compound  symmetry  system  theory  remark  result
Si  -  C at a substitutional site complexed with As at a substitutional site (C_{Si}–As_{Si}), most stable geometry for each charge state  DD-r2SCAN  -  charge-state -1 relaxation volume, Fermi level pinned to the valence band edge -16.3 Å3; relaxation volume of the defect with charge -1, electron chemical potential at the CBM -13.6 Å3; ∂E^f/∂ε_biax, (001) plane, tensile ε > 0, q = -1, E_F = VBM 127 meV/%; strain sensitivity of the defect formation energy under [110] uniaxial tensile stress, signed minimum over orientations (q = -1, Fermi level at VBM) -15 meV/%; max. dE_f/dε over orientations (uniaxial stress ∥ [110], tensile ε > 0, q = -1, E_F = E_VBM) 134 meV/%
monoclinic ZrO2  #14  interstitial H complexed with an O-site vacancy (H_{i}–V_{O}), charge -2, spin 1/2, on the O site with 4 Zr at a mean 2.21 Å, about C1 symmetry, nucleus: Zr with 1 H at 1.98 Å and 6 O at 2.12 to 2.31 Å, 3.28 Å from the atom with the most spin  r2SCAN on HSE06 geometries  hardly checked against measurements for such a metal; much of the isotropic part may be the PAW potential's error; the isotropic part is numerically unsure by about 3 MHz; the orbital term is left out, and may be large; the isotropic part lacks core polarization; in a test radical the isotropic part was over 25% off the all-electron value  ⁹¹Zr isotropic hyperfine coupling constant 6.76 MHz
wurtzite GaN with Ca on 8.33% of the cation sites and Zr on 8.33% of the cation sites  -  stress-free, one quasi-random Ga40Ca4Zr4N48 cell, uniform polarization reversal through the layered hexagonal structure  GGA-PBEsol  the same calculation in r2SCAN+rVV10 missed its lab check; real films switch at far lower fields  intrinsic coercive field from the maximum slope of the switching path, forward 29.4 MV/cm; ideal coercive field from the steepest point of the switching energy profile, backward 26.5 MV/cm
gas-phase dissociative electron attachment e⁻ + c-C4F8O → C4F7O⁻ (SMILES F[C]1OC(F)(F)C(F)(F)C1(F)F) + F  -  parent molecule: octafluorotetrahydrofuran  PBE0-D3(BJ)//ωB97X-D3(BJ)  not checked against measurements  thermodynamic threshold (T = 0 K) 2.99 eV
InP  -  Ga substituting for In (Ga_{In}), neutral point defects, number density 1·10²⁰ cm⁻³  HSE06 (partly with r2SCAN force constants) + T-matrix and Boltzmann transport  the same calculation in r2SCAN missed its lab check  mode-averaged phonon-defect scattering rate at ν = 0.5 THz 0.011 ns⁻¹; mode-averaged phonon-defect scattering rate at ν = 1 THz 0.26 ns⁻¹; mode-averaged phonon-defect scattering rate at ν = 1.5 THz 2.5 ns⁻¹; mode-averaged phonon-defect scattering rate at ν = 2 THz 15 ns⁻¹; mode-averaged phonon-defect scattering rate at ν = 3 THz 58 ns⁻¹
amorphous 3:1:1 indium-gallium-zinc oxide  -  O atom (bonded to 2 Ga and 1 Zn; 3.48 Å from the defect) at an O vacancy holding one H (charge +1; as H on metal; the missing O was bonded to 2 In and 2 Zn; nearest metals Zn at 1.8 Å, In at 2.2 Å, Zn at 2.6 Å, In at 3.1 Å and Ga at 3.1 Å)  r²SCAN  such values missed their lab check; a learned potential made the glass  C_Q(¹⁷O) 4.95 MHz; electric field gradient asymmetry parameter 0.23
reaction Me-amd* → CH3NC(CH2)NCH3* + H* on Ru(10-11)  -  Me-amd: N,N'-dimethylacetamidinate  optB88-vdW//rev-vdW-DF2  the same calculation in rev-vdW-DF2 missed its lab check  activation energy from the adsorbed reactant 0.76 eV
gaseous SnCl  -  -  ωB97M-V//ωB97X-D3(BJ)  -  ground-state spin degeneracy 2S+1 2
an isolated pair of neutral Mg and Nb atoms  -  lowest electronic state found  scalar-relativistic r2SCAN  -  E(HOMO) at a distance of 0.2 Å -3.20 eV; E(HOMO) at a distance of 0.25 Å -2.25 eV; E(HOMO) at a distance of 0.3 Å -2.84 eV; E(HOMO) at a distance of 0.35 Å -2.72 eV; E(HOMO) at a distance of 0.4 Å -2.48 eV; E(HOMO) at a distance of 0.45 Å -3.35 eV
clean TiN(100)  -  reaction Hf(NEtMe)4 → Hf(NEtMe)3* + NEtMe* (Hf(NEtMe)4 = tetrakis(ethylmethylamido)hafnium), 1.16 nm² surface unit cell, gas-phase pressure of 10 Pa  transition-state theory on optB88-vdW//r2SCAN+rVV10  r2SCAN+rVV10 missed its lab check on sticking probabilities; crowded by its periodic images; with estimated vibrations  log10 of the surface reaction rate constant relative to the adsorbed state, k in s⁻¹, T = 250 °C 0.8
H2(a) → 2 H(a) step on an Al3Ta(110) slab with Al termination  -  -  harmonic transition-state theory on r2SCAN+rVV10//rev-vdW-DF2  the same calculation in rev-vdW-DF2 missed its lab check on barriers  log10 of the forward rate constant in s⁻¹ at 200 °C 0.1; log10 of the forward rate constant in s⁻¹ at 300 °C 1.8; log10 of the forward rate constant in s⁻¹ at 400 °C 3.0; log10 of the reverse rate coefficient in s⁻¹ per surface site at 300 °C, for unit coverages of the reacting species 6.0; base-10 logarithm of the reactive sticking coefficient at 300 °C -9.8
H-covered Ge(110) with one adatom bound to each topmost Ge  -  etch step (*Ge)(*GeH)2GeH + H2O(g) → (*GeH)2GeH(OH) + *GeH (H2O breaking the Ge-Ge back bond), lateral cell size: 1.36 nm²  RPBE//r2SCAN+rVV10  not checked against measurements  binding energy of the reactant to the surface (negative if bound) 0.04 eV; reaction energy ΔE_r (product relative to isolated reactants) 0.82 eV
gas-phase reaction WO2(NMe2)2 → WO2(NMe2) + NMe2  -  -  a collision-limit estimate on r2SCAN-D4//PBE0-D3(BJ)  not checked against measurements  upper limit of log10 k∞ (k∞ in s⁻¹) at 200 °C -18.7; upper limit of log10 k∞ (k∞ in s⁻¹) at 300 °C -11.9; upper limit of log10 k∞ (k∞ in s⁻¹) at 400 °C -7.2
a-HfO2 slab with 6.7 surface OH per nm²  -  reaction O-H* + HfCp(NMe2)3 → O-Hf(C5H5)(NMe2)2* + HNMe2 (HfCp(NMe2)3 = (cyclopentadienyl)tris(dimethylamido)hafnium), 1.19 nm² surface unit cell, gas-phase pressure of 10 Pa  transition-state theory on ωB97M-V//r2SCAN+rVV10  r2SCAN+rVV10 missed its lab check on sticking probabilities; a lower path may exist; one patch of a glass that a learned potential made  log10 of the back-reaction rate constant in s⁻¹ at 250 °C 6.6; log10 of the reactive sticking coefficient at 250 °C 0.0
oxidative addition reaction Ni(CO)3 + CH4 → NiH(CH3)(CO)3 in the gas phase  -  -  PBE0-D3(BJ)//ωB97X-D3(BJ)  the same calculation in ωB97M-V missed its lab check on activation energies; a far lower saddle may exist  ΔH‡(298 K) relative to separated reactants on the singlet surface 212.1 kJ mol⁻¹
step in which adsorbed N(CH3)2 and adsorbed O react to give adsorbed CH3NCH2 and adsorbed OH on Mo(110)  -  -  RPBE//rev-vdW-DF2  not checked against measurements  reaction energy E_rxn, non-interacting separate adsorbates 0.43 eV